Formula  Space group  Functional  Remark  E_mix (ref. Cr2B and V2B, both I4/mcm) [meV/atom]
VCrB  Ima2  LAK  doubtful: it includes the strain energy of another functional's geometry  -14.47
V3CrB2  Fmm2  hybrid DFT (HSE06)  doubtful: the cell and its end members may not have kept one structure  -0.614